Cu₂O(100) surface bearing 5.6 bridging OH groups per nm², representing the native oxide of copper, bis(ethylcyclopentadienyl)ruthenium adsorbed on a full inhibitor layer of butylphosphonic acid (bound by BuPO3H2 + OH* → PC4H10O3* + H2O; 5.6 per nm²), 1.43 nm² supercell
functional: transition-state theory on optB88-vdW//r²SCAN+rVV10
remark: not checked against measurements; crowded by its periodic images; with estimated vibrations
log10 of the rate constant of molecular desorption in s⁻¹ (150 °C): 11.2
log10 of the rate constant of molecular desorption in s⁻¹ (250 °C): 12.6